V4SiC2P (P-6m2)
functional: DFT (PBEsol)
elastic constant C33: 348.7 GPa
elastic constant C44: 212.3 GPa
Poisson's ratio (Hill average): 0.258
longitudinal speed of sound in a polycrystal: 8.604 km/s
transverse speed of sound in a polycrystal: 4.914 km/s
elastic Debye temperature: 732.7 K

tetragonal Cs<sub>2</sub>K<sub>2</sub>OCl<sub>2</sub> (I4/mmm)
functional: DFT (PBEsol)
elastic constant C33: 27.42 GPa
elastic constant C44: 2.66 GPa
Poisson's ratio (Hill average): 0.313
longitudinal speed of sound in a polycrystal: 2.805 km/s
transverse speed of sound in a polycrystal: 1.464 km/s
elastic Debye temperature: 153.5 K

rhombohedral NaLa<sub>2</sub>TaS<sub>6</sub> (R3)
functional: DFT (PBEsol)
elastic constant C33: 31.95 GPa
elastic constant C44: 17.13 GPa
highest zone-centre vibration of the computed cell: 375.1 cm⁻¹
Poisson's ratio (Hill average): 0.326
longitudinal speed of sound in a polycrystal: 3.449 km/s
transverse speed of sound in a polycrystal: 1.751 km/s

Na3BiS4 (I-42m)
functional: DFT (PBEsol)
elastic constant C33: 21.78 GPa
elastic constant C44: 7.61 GPa
Poisson's ratio (Hill average): 0.401
longitudinal speed of sound in a polycrystal: 3.135 km/s
transverse speed of sound in a polycrystal: 1.275 km/s
elastic Debye temperature: 139.1 K

tetragonal indium phosphate (InPO<sub>4</sub>) (I4<sub>1</sub>/amd)
functional: r2SCAN meta-GGA
elastic constant C33: 415.8 GPa
elastic constant C44: 76.86 GPa
highest zone-centre vibration of the computed cell: 1048 cm⁻¹
Poisson's ratio (Hill average): 0.316
longitudinal speed of sound in a polycrystal: 6.940 km/s
transverse speed of sound in a polycrystal: 3.599 km/s

tetragonal Ag<sub>2</sub>NiAl<sub>3</sub> (P4/mmm)
functional: HSE12s
elastic constant C33: 112.8 GPa
elastic constant C44: 34.63 GPa
Poisson's ratio (Hill average): 0.327
longitudinal speed of sound in a polycrystal: 4.870 km/s
transverse speed of sound in a polycrystal: 2.467 km/s
elastic Debye temperature: 334.6 K

trigonal GaAl<sub>5</sub>N<sub>3</sub>As<sub>3</sub> (P3m1)
functional: DFT (PBEsol)
elastic constant C33: 191.1 GPa
elastic constant C44: 42.80 GPa
Poisson's ratio (Hill average): 0.307
longitudinal speed of sound in a polycrystal: 6.312 km/s
transverse speed of sound in a polycrystal: 3.333 km/s
elastic Debye temperature: 441.1 K

trigonal AuGa<sub>4</sub>AlSb<sub>6</sub> (P3m1)
functional: DFT (PBEsol)
elastic constant C33: 89.50 GPa
elastic constant C44: 14.51 GPa
Poisson's ratio (Hill average): 0.349
longitudinal speed of sound in a polycrystal: 3.627 km/s
transverse speed of sound in a polycrystal: 1.746 km/s
elastic Debye temperature: 191.1 K

trigonal TaW<sub>2</sub>MoP<sub>4</sub> (P3m1)
functional: DFT (PBEsol)
elastic constant C33: 501.3 GPa
elastic constant C44: 198.3 GPa
Poisson's ratio (Hill average): 0.254
longitudinal speed of sound in a polycrystal: 6.261 km/s
transverse speed of sound in a polycrystal: 3.598 km/s
elastic Debye temperature: 487.8 K

trigonal AlGeSb (P-3m1)
functional: HSE06 hybrid DFT
elastic constant C33: 122.6 GPa
elastic constant C44: 31.02 GPa
Poisson's ratio (Hill average): 0.244
Vickers hardness (empirical estimate): 5.249 GPa
longitudinal speed of sound in a polycrystal: 4.813 km/s
transverse speed of sound in a polycrystal: 2.802 km/s

rhombohedral CsBiSTe (R3m)
functional: DFT-LDA
elastic constant C33: 64.77 GPa
elastic constant C44: 24.31 GPa
Poisson's ratio (Hill average): 0.277
longitudinal speed of sound in a polycrystal: 3.195 km/s
transverse speed of sound in a polycrystal: 1.774 km/s
elastic Debye temperature: 182.2 K

tetragonal Sr<sub>2</sub>CaInC (P4/mmm)
functional: HSE06 hybrid DFT
elastic constant C33: 75.80 GPa
elastic constant C44: 13.84 GPa
Poisson's ratio (Hill average): 0.288
longitudinal speed of sound in a polycrystal: 3.891 km/s
transverse speed of sound in a polycrystal: 2.122 km/s
elastic Debye temperature: 224.6 K

rhombohedral BaSrPdSi (R3m)
functional: DFT (PBEsol)
elastic constant C33: 23.76 GPa
elastic constant C44: 2.14 GPa
Drude plasma energy (mean over directions): 2.474 eV
Drude plasma energy (in the basal plane): 2.954 eV
Drude plasma energy (along c): 0.955 eV
resistivity times mean free path, ρλ (mean over directions): 34.36 10⁻¹⁶ Ω m²

trigonal BaLaZn<sub>2</sub>Si<sub>2</sub> (P-3m1)
functional: HSE06 hybrid DFT
elastic constant C33: 99.04 GPa
elastic constant C44: 38.77 GPa
Poisson's ratio (Hill average): 0.198
longitudinal speed of sound in a polycrystal: 4.843 km/s
transverse speed of sound in a polycrystal: 2.974 km/s
elastic Debye temperature: 335.2 K

α-silver aluminate
functional: DFT (PBEsol)
elastic constant C33: 498.5 GPa
elastic constant C44: 19.81 GPa
Poisson's ratio (Hill average): 0.335

W2V4C5Si (P3m1)
functional: DFT (PBEsol)
elastic constant C33: 654.6 GPa
elastic constant C44: 143.4 GPa
Poisson's ratio (Hill average): 0.270
longitudinal speed of sound in a polycrystal: 7.537 km/s
transverse speed of sound in a polycrystal: 4.234 km/s
elastic Debye temperature: 647.6 K